Simulation summary

formula	space group	system	theory	remark	result
interstitial molecular N₂ in amorphous In-Ga-Zn-O with In:Ga:Zn of 3:1:2	-	EF = E_CBM, with respect to N₂(g)	r2SCAN	a learned potential made the glass; not checked against measurements; without dispersion	standard deviation of the formation energy across sites adjacent to voids in charge state 0 0.67 eV
wurtzite AlN	-	As at the Al position, charge -1, spin 1/2, about Cs symmetry, nucleus: Al with 4 N at 1.82 to 1.91 Å, 3.43 Å from the atom with the most spin	PBEsol on HSE06 geometries	this charge is never the stable one; the isotropic part lacks core polarization	isotropic component of the aluminum-27 hyperfine interaction -4.42 MHz; b(²⁷Al) = (A∥ − A_iso)/2 1.22 MHz
TaN	P6̄m2	diffusion of interstitial F, highest saddle point for 3D diffusion, F coordinated by 3 N and 4 Ta, host N displaced from lattice sites	r2SCAN	rough, from a coarse k-mesh	defect relaxation volume 11.4 Å³
amorphous In-Ga-Zn oxide (In:Ga:Zn = 4:2:3)	-	O atom (bonded to 1 In, 1 Ga and 2 Zn; 3.68 Å from the defect) at an O vacancy holding one H (charge +1; as H on metal; the missing O was bonded to 3 In and 1 Zn; nearest metals In at 2.1 Å, In at 2.3 Å, Zn at 2.3 Å, In at 2.4 Å and Zn at 3.2 Å)	HSE06 on r2SCAN geometries	such values missed their lab check; a learned potential made the glass	oxygen-17 quadrupolar coupling C_Q -2.24 MHz
gaseous GeH(NMe2)	-	name: (dimethylamido)hydridogermanium	ωB97X-D3(BJ)	-	ZPVE 2.449 eV
monoclinic HfO2	P21/c	P on Hf's site, charge 0, spin 1/2, about C1 symmetry, nucleus: P with 3 O at 1.57 to 1.59 Å, part of the defect and with the most spin	DD-PBE0 on HSE06 geometries	this charge is never the stable one	net unpaired spin inside the atomic Voronoi polyhedron 0.560 electrons
HNMe2 adsorbed on Ge(100)-(2×1), with one Cl on each dimer atom	-	intact molecule, surface coverage 0.78 nm^-2	r2SCAN+rVV10	not checked against measurements	ΔE_ads (negative means binding) -0.56 eV
hydroxylated monoclinic ZrO2(-111), with 4.5 bridging OH per nm²	-	reaction O-H* + MoCl5 → O-MoCl4* + HCl at a full inhibitor layer of butanethiol (bound by BuSH + OH* → C4H9S* + H2O; 3.0 per nm²), less one molecule per cell,, 1.33 nm² cell, gas at 10 Pa	transition-state theory on HSE06-D3(BJ)//r2SCAN+rVV10	not checked against measurements; from a constrained structure, not a true saddle; the true top may be higher; with estimated vibrations	log10(net TOF / s⁻¹) at 250 °C, without competing reactions -1.5; log10(net TOF / s⁻¹) at 400 °C, without competing reactions 1.8; log10(net TOF / s⁻¹) at 550 °C, without competing reactions 3.7
hydroxylated α-Al2O3(0001), with 15.3 bridging OH per nm²	-	band of the O-H stretch of OH bonded to two Al (the higher in wavenumber of 2 such; 3 modes per cell) at the reacting site before the step O-H* + MoF6 → O-MoF5* + HF, 1.4 nm² cell	rev-vdW-DF2	such values missed their lab check in r2SCAN+rVV10	intensity-weighted ⟨ν̃_harm⟩ 3732 1/cm
[Pd(H₂O)₄]2+ = [Pd(OH)(H₂O)₃]+ + H+ (aqueous)	-	-	ωB97M-V/SMD//B3LYP-D4 with 12 explicit outer waters plus a DLPNO-CCSD(T) correction found without them	the same calculation in ωB97M-V/SMD missed its lab check; the method's mean absolute error on like measurements is 1.9 log units; a structure keeps a stray imaginary mode	pKa value at 25 °C 1.2
amorphous Si₃N₄ film surface with NH₂ and NH site densities of 4.3 and 4.3 nm⁻², respectively	-	1-hexene adsorbed, 1.16 nm² slab cell, gas phase at 10 Pa	transition-state theory on ωB97M-V//r2SCAN+rVV10	not checked against measurements; one patch of a glass that a learned potential made; the slab has a lower form	log10 of the equilibrium fractional coverage of the molecular (non-dissociated) precursor state at 250 °C, ignoring its reactions -6.5
RhH(PF₃)₄(ads) → RhH(PF₃)₃(ads) + PF₃(ads) on P-covered Rh(111), initial P coverage 5.1 atoms nm⁻²	-	surface cell area 1.57 nm²	optB88-vdW//rev-vdW-DF2	the same calculation in rev-vdW-DF2 missed its lab check on clean surfaces' barriers; it binds differently on the clean surface; the clean surface's cell may differ in width; the clean surface's value is doubtful	ETS(covered) − ETS(clean), both relative to the gas phase 1.41 eV
Ru(0001)-(2×2) with 0.25 ML of O in hcp sites	-	surface Ru atom (bonded to O and 9 Ru, and to Cl of the adsorbate; 1.1 Å below the adsorbate-free surface's top heavy atom; one of 3 alike) beside the adsorbed product of the step TiCl4 → TiCl3* + Cl*, at a coverage of 0.99/nm²	r2SCAN+rVV10	the product may have lower forms	Ru-O bond distance 2.00 angstrom; length of the shortest ruthenium–ruthenium bond 2.59 angstrom; max. Ru-Ru bond distance 2.85 angstrom; Ru(surface)-Cl(adsorbate) bond distance 2.47 angstrom
O_i in a-In-Ga-O (In:Ga = 1:2)	-	site forming a peroxide in charge state 0, one O bonded to Ga (1.95 Å) and In (2.18 Å), the other to two In (2.14 and 2.15 Å)	HSE06	a learned potential made the glass; not checked against measurements, and a related check on crystals missed; one site in one model; includes a lasting rearrangement of the glass	transition level (0/2−) above Ev 2.09 eV
non-crystalline In–Ga–Zn oxide with [In]:[Ga]:[Zn] = 1:1:2	-	Ga atom (bonded to 5 O; 3.69 Å from the defect) at interstitial H (charge -1; as a hydroxyl; nearest metals Zn at 2.4 Å, Zn at 2.5 Å, Zn at 2.6 Å, In at 2.8 Å and Zn at 3.1 Å)	r2SCAN	not checked against measurements; a learned potential made the glass; it may ionize in a larger cell; metals trap two of the electrons, and in HSE06 such forms are almost never as stable as charge +1; without the cell's charged background, about 0.2 eV higher per unit of positive charge; with the core hole its sign may differ	initial-state Ga 1s core-level shift (CLS) from the mean Ga binding energy in the defect-free film -0.08 eV; defect-induced initial-state shift in the Ga 1s binding energy of the same atom 0.12 eV
the aqueous oxidation of the Si-Si bond of SiH2(OH)-SiH(SiH3)2 (a cluster model of silicon) by HO2⁻	-	3 further explicit waters, etchant at 1 mol/L, multistep oxidation	r2SCAN-D4/SMD//B3LYP-D4	this method missed its lab check; the change with temperature is unreliable	lg(k/s⁻¹) per bond from Eyring theory at 80 °C and c(etchant) = 1 mol/L 8.0
product complex of the gas-phase silylation ScCp2Cl + SiH4 → Sc(SiH3)Cp2 + HCl	-	multiplicity: singlet	ωB97M-V//ωB97X-D3(BJ)	not checked against measurements	relative enthalpy at 298 K (vs. separated reactants) 158.1 kJ/mol
cyclo-C(CCH₃)CHCHCHCH_ads at the Al/Ni-terminated NiAl(110) surface	-	-	r2SCAN+rVV10//rev-vdW-DF2	the same calculation in rev-vdW-DF2 missed its lab check	E_form using CH₄ gas and H₂ gas as references 8.63 eV
wurtzite GaN	P63mc	Al on Ga's site next to interstitial N, charge 0, spin 1/2, about C1 symmetry, nucleus: N with 1 N at 1.36 Å, 1 Al at 1.85 Å and 1 Ga at 1.86 Å, part of the defect and with the most spin	r2SCAN on HSE06 geometries	-	quadrupolar coupling constant CQ for nitrogen-14 -4.15 MHz; net unpaired spin inside the atomic Voronoi polyhedron 0.558 electrons
3C-SiC	-	B at the C position	DD-RSH-CAM	-	minimum B–Si interatomic distance in charge state +1 1.96 angstrom; magnitude of the B displacement from its lattice site for defect charge +1 0.06 angstrom; minimum B–Si interatomic distance in charge state 0 1.93 angstrom; magnitude of the B displacement from its lattice site for defect charge 0 0.06 angstrom
α-quartz SiO₂	-	B at the Si position next to F at the O position, charge -1, spin 1/2, about C1 symmetry, nucleus: Si with 3 O at 1.65 Å, with the most spin	HSE06	this charge is never the stable one; the isotropic part lacks core polarization	A_iso(²⁹Si) -1550 MHz; ²⁹Si anisotropic HFCC A_aniso (A∥ = A_iso + 2A_aniso) -55.5 MHz
borosilicate glass with a 4:15 molar ratio of boron to silicon (model composition Si₃₀B₈O₇₂)	-	reaction B-O + NH3 → B-NH2 + H-O of one molecule with one B-O bond, at one 1.37 Å bond picked for a low transition state, with the attacked B bonded to 3 O, and the leaving O to 1 B and 1 Si at an angle of 124° to the bond, with the molecule beside it, before it reacts	r2SCAN+rVV10	the glass is a bond-switching model	partial charge of the attacked boron from Bader analysis 2.44 e; Bader charge q(O) of the leaving atom -1.62 e; Bader charge q of the N from the incoming molecule -1.34 e; Bader effective charge of the H atom that undergoes transfer 0.49 e
clean Cu(111)	-	O atom (in C5O5W; bonded to C; one of 5 alike) of reacted W(CO)6 (split into C5O5W (on Cu) and CO (on Cu)), at a coverage of 1.14/nm²	RPBE ΔSCF on r2SCAN+rVV10 geometries	its lab check passed, but had no case like this; other products may be lower; a charge-transfer final state, so the main line may lie higher	BE(O 1s) relative to the Fermi edge with single-line experimental calibration 532.38 eV
hexagonal ScRuSi	-	r2SCAN-optimized geometry	HSE06 + Boltzmann transport with a constant mean free path	the same calculation in r2SCAN missed its lab check; the mean Hall coefficient's sign depends on the scattering that is assumed; so anisotropic that a polycrystal's value can lie far from the mean; numerically unsure, as it hardly conducts in one direction	low-field Hall coefficient R0 for H ∥ a at T = 295 K -0.269 ×10⁻¹⁰ m³/C; RH (ordinary, B → 0, B ∥ c, T = 295 K, negative if electron-like) 27.0 ×10⁻¹⁰ m³/C; orientationally averaged weak-field ordinary Hall coefficient at 295 K 8.83 ×10⁻¹⁰ m³/C